Q: What does vdW-DF3-opt1 give for a neutral Ta vacancy (6-fold site) in trigonal Ta₂WN₃ (space group P3, #143) (36 atoms per supercell)?
A: The near-Fermi-level density of states (DOS, window half-width ≈ 0.4 eV) is 0.222 states/eV per atom.

Task: estimate the DFT (r2SCAN) result for a neutral Al vacancy (next to 9 Al and 3 Ga) in rhombohedral Ga₂Al₃ (space group R-3m, #166) (65 atoms per supercell).
Answer: near-Fermi-level density of states (DOS, window half-width ≈ 0.4 eV) 0.356 states/eV per atom

Q: What does hybrid DFT (HSE06) give for monoclinic Ni₄In₃Bi₃ (space group Pm, #6)?
A: The near-Fermi-level density of states (DOS, window half-width ≈ 0.4 eV) is 0.406 states/eV per atom, the G_VRH is 11.21 GPa, the VRH Young's modulus is 32.01 GPa and the Poisson's ratio (Voigt–Reuss–Hill average) is 0.428.

Q: What does HSE12s give for a neutral Cu vacancy (next to 8 Al and 3 Ru) in trigonal RuCoCu₂Al₆ (space group P3m1, #156) (40 atoms per supercell)?
A: The near-Fermi-level density of states (DOS, window half-width ≈ 0.4 eV) is 0.323 states/eV per atom.

Task: estimate the DFT (LDA) result for monoclinic FeNiSe₄ (space group P2₁/c, #14).
Answer: near-Fermi-level density of states (DOS, window half-width ≈ 0.4 eV) 0.660 states/eV per atom and largest atomic spin magnetic moment 0.000 μB

Task: estimate the hybrid DFT (HSE06) result for Cr at the W position in trigonal Nb₅WC₃ (space group P3m1, #156) (1 of 4 replaced).
Answer: near-Fermi-level density of states (DOS, window half-width ≈ 0.4 eV) 0.299 states/eV per atom

Task: estimate the DFT (LDA) result for a neutral Mg vacancy (next to 2 In and 10 Mg) in tetragonal Mg₈In (space group I4/mmm, #139) (27 atoms per supercell).
Answer: near-Fermi-level density of states (DOS, window half-width ≈ 0.4 eV) 0.439 states/eV per atom

Q: What does DFT (PBEsol) give for Pd substituting for Pt (next to 2 Co, 4 Fe, 2 Ni and 4 Pt) in Fe4Co2Pt5Ni5 (space group Amm2) (1 in 10)?
A: The near-Fermi-level density of states (DOS, window half-width ≈ 0.4 eV) is 0.863 states/eV per atom, the spin polarization near E_F is -48.63 %, the cell spin magnetic moment is 40.35 μB and the largest atomic spin magnetic moment is 2.994 μB.